DFT results

According to r²SCAN, zinc-blende Si0.5Sn0.5 has a calculated smallest direct gap of 1.020 eV. At the HSE level, BaMgSeSO8 in R3, rhombohedral shows a calculated smallest direct gap of 6.527 eV. According to HSE, Ag2Te3 in Fdd2, orthorhombic (+3.6% shear deformation between [001] and [100]) has a calculated smallest direct gap of 0.929 eV. According to evGW0@PBEsol, ordered GeSe0.5Te0.5 in Pmn21, orthorhombic has a calculated smallest direct gap of 0.949 eV.